Calculated properties

r²SCAN gives Hf₃Si₂N₆ [P-3m1] a mass density of 8.72 g/cc, an energy above the lowest-energy combination of other phases of 174 meV/atom, a cohesive energy of 6.66 eV/atom and a N(E_F) of 0.17 per eV per atom. r2SCAN+rVV10 predicts that Pb₃Mg₄TiO₁₂ [R3] has a mass density of 6.88 g/cc, an energy above the lowest-energy combination of other phases of 41 meV/atom and a cohesive energy of 4.96 eV/atom. r2SCAN+rVV10 gives TlHfS₂ [P3m1] a mass density of 7.64 g/cc, an energy above the lowest-energy combination of other phases of 30 meV/atom, a cohesive energy of 5.14 eV/atom and a N(E_F) of 0.47 per eV per atom. r²SCAN predicts that Ba₂CaBiO₆ [Fm-3m] has a mass density of 6.35 g/cc, a cohesive energy of 4.79 eV/atom and a N(E_F) of 0.604 per eV per atom.